DFT results

crystal, case, method, interatomic distance of the newly created Si-Si bond in the reaction product [Å]
stepped H-covered Si(001)-(2×1) with SB steps of the nonrebonded type, "reaction SiCl4(g) + H* → SiCl3* + HCl(g) (exchange with a surface group; the two bonds swap partners) at a surface Si atom at a step's edge, A = 4.73 nm² per surface cell", r2SCAN+rVV10, 2.37